First-principles data

Within DFT (r2SCAN), Mn3Ni (P6_3/mmc) is found to have a B0 of 114 GPa.

Within DFT (r2SCAN), ZrNb2Fe9 (R-3m) is found to have a formation enthalpy of 0.0 eV per atom.

Fe4Al3Ge (103) (P4/mmm) was studied in DFT (r2SCAN), where its surface formation energy equals 1.5 J m⁻².

Within DFT (r2SCAN), AlCr4Se8 (F-43m) is found to have a volumetric mass density of 5.10 g/cm^3, a decomposition energy (negative if stable) of 11 meV/atom, a cohesion energy of 3.74 eV per atom and a density of states at the Fermi energy of 0.68 per eV per atom.

Mn2GeI6 (P-31m) was studied in r2SCAN+U+rVV10, where its volumetric mass density equals 5.04 g/cm^3 and its decomposition energy (negative if stable) equals 0 meV/atom.

Within DFT (r2SCAN), Hf2Nb3Si4 (P21/c) is found to have a volumetric mass density of 8.41 g/cm^3, a decomposition energy (negative if stable) of -82 meV/atom, a cohesion energy of 6.50 eV per atom and a density of states at the Fermi energy of 0.32 per eV per atom.

A single platinum impurity atom in β-zirconium monosilicide was studied in DFT (r2SCAN), where its Pt solution enthalpy equals -1.46 eV, its ΔH_sol(Pt) at saturation equals 0.29 eV, its misfit volume of Pt equals 6.8 Å³ and its solute–vacancy binding energy of platinum equals -0.48 eV.

Cs8CuAu8I16Br7 (P1) was studied in r2SCAN+rVV10, where its magnetic moment per atom equals 0.0 Bohr magnetons per atom.